First-principles data

formula & theory & remark & reaction energy at infinite separation of the adsorbed species [eV] \\
\hline
reaction Ni(EtCp)2* + O* → Ni(EtCp)* + cyclo[C(CH2CH3)(O)CHCHCHCH]* on Ni(111) & RPBE//rev-vdW-DF2 & this method puts whole depositions too far uphill & -0.46 \\